First-principles data

La₂S₆ScY in P2₁/c, T/K = 600 by DFT (r2SCAN) => phonon frequency below which 50% of the heat is carried for a grain size of 100 nm 50 cm-1, phonon frequency below which 90% of the heat is carried for a grain size of 100 nm 184 cm-1
FeB2 in Pnma, at 600 K by DFT (r2SCAN) => phonon frequency below which 50% of the heat is carried for a grain size of 100 nm 210 cm-1, phonon frequency below which 90% of the heat is carried for a grain size of 100 nm 354 cm-1